Calculated properties

1. Hg2 I6 Li1 Tl1 (R-3, no. 148): r²SCAN+rVV10 distance to the convex hull 52 meV per atom, E_coh 1.99 eV/atom, crystal density 5.75 g cm⁻³, SOC-corrected formation energy -0.551 eV/atom